Simulation summary

Task: estimate the r2SCAN+rVV10 result for melt-quenched amorphous Ge<sub>10</sub>S<sub>7</sub>Te<sub>83</sub> (remark: a learned potential made the glass; this method failed its lab check; its conductivities tend to be low).
Answer: thermal conductivity at 600 K from Allen-Feldman theory 0.132 W m⁻¹ K⁻¹